DFT results

Calculations on CdHfNSb [P3m1] with PET-OMat-S (machine-learned potential) yield a heat of formation of 0.0 eV atom⁻¹.